DFT results

With PBEsol, we obtain for trigonal AlInAg2O4 [#164] (in the Ag2InGaO4 lattice) a calculated smallest direct gap of 1.454 eV.

With PBEsol, we obtain for BaTiAs2 [P63/mmc] (+2.4% biaxial strain in the (0001) plane) (remark: without LO-TO splitting) a highest zone-center phonon frequency of 242 cm⁻¹.

Calculations on MgInP [P3m1] with HSE06 (remark: doubtful: it includes the strain energy of another functional's geometry) yield a formation energy of -0.28 eV per atom.

With SevenNet-l3i5 (machine-learned potential), we obtain for cubic AlGaPdNi [#216] (remark: without LO-TO splitting) a highest zone-center phonon frequency of 246 cm⁻¹.